First-principles data

## Sn₂SiSe₂S₂ in Cm
GGA-PBEsol results
remark: doubtful: the cell and its end members may not have kept one structure
energy of mixing from Sn2SiSe4 and Sn2SiS4 in the Cm structure: -10.83 meV/atom